Simulation summary

Y$_{10}$Ge$_{3}$As$_{3}$ (No. 189) by r²SCAN → field gradient Vzz (Ge) 6.35 ×10²¹ V/m², field gradient's asymmetry (Ge) 0.01, quadrupole coupling size (Ge) 30.1 MHz, highest NQR line (Ge) 5.02 MHz, field gradient Vzz (As) 5.38 ×10²¹ V/m², field gradient's asymmetry (As) 0.26
Co$_{2}$PdGa$_{3}$ (No. 123) by r²SCAN → field gradient Vzz (Co) 0.59 ×10²¹ V/m², field gradient's asymmetry (Co) 0.00, quadrupole coupling size (Co) 6.02 MHz, highest NQR line (Co) 1.29 MHz, field gradient Vzz (Pd) 0.66 ×10²¹ V/m², field gradient's asymmetry (Pd) 0.00